DFT results

Formula, Space group, Functional, Magnetic moment per atom [Bohr magnetons per atom], experiment
L12 MnPt3, "Pm-3m, #221", AM05, 1.06, "saturation moment per atom 1.01 μB (Cu3Au type, 0 K, ordered state)"